First-principles data

Calculations on a surface W atom (bonded to 10 W, and to N of the adsorbate; 0.1 Å above the adsorbate-free surface's top heavy atom; one of 3 alike) beside intact adsorbed benzotriazole on pristine tungsten (110) substrate (adsorption density 0.88 nm⁻²) with PBEsol ΔSCF on r2SCAN+rVV10 geometries (remark: its lab check passed, but had no case like this) yield a core-level W 4f7/2 binding energy (from the Fermi level, calibrated to one measured line) of 31.34 eV and a core-level W 4f7/2 binding-energy shift (relative to the substrate's own line) of -0.05 eV.
With HSE06 ΔSCF on r2SCAN+rVV10 geometries, we obtain for a W atom (in a molecule with no bond to the surface; bonded to 4 N) of intact adsorbed W(NtBu)2(NMe2)2 on (101) face of alpha-cristobalite SiO₂ with 2.4 O-bound trimethylsilyl groups and 2.4 OH groups per square nanometre (adsorption density 0.61 nm⁻²) (remark: its lab check passed, but had no case like this; one of several forms of this termination; its calibration, in a metal, may not carry over; less sure for a transition metal in a compound) a core-level W 4f7/2 binding energy (from the vacuum level of the adsorbate-free surface, calibrated to one measured line) of 37.66 eV.
With PBEsol ΔSCF on r2SCAN geometries, we obtain for a W atom (bonded to 2 O at 2.18 to 2.26 Å and 10 W at 2.65 to 3.21 Å; 3.6 Å from the defect's centre; in the electrode's outer plane) at F on O's site (1.8 Å into the amorphous Al2O3 from the electrode's outer plane) in a stack of amorphous Al₂O₃ sandwiched between W(110) electrodes with 6.2 additional O atoms/nm² (remark: atoms' shifts narrowly missed their lab check; one small model of the interface; the stack has a lower, rebuilt form; includes a wider rearrangement of the stack; atoms move off their sites) a core-level W 4f7/2 binding energy (from the Fermi level, calibrated to one measured line) of 31.30 eV, a core-level W 4f binding-energy shift (relative to the mean line inside the electrode without the defect) of 0.14 eV, an initial-state part of the W 4f shift (relative to the mean line inside the electrode without the defect) of 0.27 eV and a final-state (screening) part of the W 4f shift (relative to the mean line inside the electrode without the defect) of -0.13 eV.